Calculated properties

Within r2SCAN+rVV10, ZnCN$_2$ (No. 166) is found to have a ρ of 4.18 g/cm^3, a decomposition energy ΔE$_d$ (compound minus competing phases) of 29 meV/atom and an atomisation energy per atom of 4.88 eV per atom.
Within r2SCAN+U, orthoferrite FeSmO$_3$ (No. 62) is found to have a ρ of 7.22 g/cm^3 and a decomposition energy ΔE$_d$ (compound minus competing phases) of -29 meV/atom. Measurements on it find a density of 7.239 g/cm³ (single crystal, X-ray density, X-ray diffraction).
Os$_2$PrSi$_2$ (No. 139) was studied in PBE (remark: 4f moments left out), where its magnetic moment per atom equals 0.00 μB per atom.
Within an independent-particle absorption spectrum (r2SCAN, shifted to G0W0's gap), KZn2PS (I4mm) (gap: G0W0, wavelength: 589, thickness: 500) is found to have a calculated offset of the absorption edge above E$_g$ of 0.09 eV, a refractive index at 589 nm of 2.49 and a birefringence Δn at 589 nm of 0.166.
Within r2SCAN+rVV10, FeOCl·H$_2$O (No. 39) is found to have a decomposition energy ΔE$_d$ (compound minus competing phases) of 80 meV/atom.
Within r2SCAN+D4, Ti$_2$HfS$_6$ (No. 162) is found to have a magnetic moment per atom of 0.00 μB per atom.
Within DD-r2SCANH with spin-orbit coupling, Rb$_3$As$_7$ (No. 8) is found to have an E$_g$^dir − E$_g$ (DD-r2SCANH) of 0.09 eV.
Within r2SCAN, Th2Zr4H13 (Imm2) is found to have a volume of 10.1 Å³ per atom.
Within r2SCAN+U, Fe$_2$SiO$_4$F (No. 15) is found to have a maximal altermagnetic spin-splitting energy of 0.72 eV, an average AM spin splitting of 0.261 eV and an altermagnetic (AM) stabilisation energy ΔE = min(E$_{non}$-AM) − min(E$_{AM}$) of 8.4 meV per magnetic atom.
Within PBE, RuTaAs (No. 216) is found to have an E$_f$ of -0.41 eV per atom.
TlFe2Se2 (Cmcm) was studied in r2SCAN, where its volume equals 21.8 Å³ per atom.
Within HSE06, InCuS$_2$ (No. 33) is found to have a calculated band gap of 1.24 eV. Experimentally, InCuS2 (chalcopyrite, I-42d) has a band gap of 1.5 eV.